Computed values

compound, symmetry, case, theory, remark, Li 1s XPS chemical shift vs. Li on the Ga site (q = -2) [eV]
wurtzite GaN, P63mc, "Sc on Ga's site next to interstitial Li, charge +1, atom: Li with 3 N at 1.90 to 1.94 Å and 6 Ga at 2.29 to 2.42 Å, part of the defect", HSE06 ΔSCF on r2SCAN geometries, "such values missed their lab check, which had only other elements", 3.72